First-principles data

WC run on BaCuAgVS4 (C2, No. 5) finished: DOS near EF (about ±0.4 eV) = 0.314 states/eV per atom, DOS spin polarization near EF = 94.05 %, largest local magnetic moment (spin contribution) = 1.095 μB
DFT (LDA) run on Y6CrIn2N3 (yttrium chromium indium nitride) (C2/m, No. 12) finished: DOS near EF (about ±0.4 eV) = 0.614 states/eV per atom, DOS spin polarization near EF = 7.79 %, largest local magnetic moment (spin contribution) = 4.283 μB